Calculated properties

1. AsP3 (P-1): RPA@r2SCAN alloy formation energy referenced to the Cmce phases of phosphorus and arsenic 20.29 meV atom⁻¹